Calculated properties

Formula & Space group & Theory & Mean atomic volume [Å3/atom] \\
\hline
Nb6BiSb & Pm-3 & r²SCAN & 18.8 \\